DFT results

LAK on r2SCAN geometries predicts that an H atom (of a hydroxyl; nearest O at 0.987 and 1.74 Å; its O has Ga at 1.84 Å (which has 4 O), Zn at 1.89 Å (4 O)) at interstitial H (charge +1; as a hydroxyl; nearest metals Zn at 2.4 Å, Ga at 2.5 Å, Ga at 2.8 Å, Ga at 2.8 Å and Ga at 2.9 Å) in amorphous GaZnO_x (Ga/Zn = 2/1) (remark: such values missed their lab check, which had only other elements; a learned potential made the glass; includes a lasting rearrangement of the glass) has a quadrupole coupling C_Q of ²H of 0.222 MHz and a field-gradient asymmetry η of 0.11.

PBE0-D3(BJ)//ωB97X-D3(BJ) gives the gas-phase conversion of Ta(CH<sub>3</sub>)<sub>3</sub>ClI to Ta(CH<sub>3</sub>)<sub>3</sub>I<sub>2</sub> via protonolysis by HI with release of HCl (remark: the same calculation in ωB97M-V missed its lab check on activation energies) an activation enthalpy at 298 K (from separated reactants, singlet path) of 45.1 kJ/mol.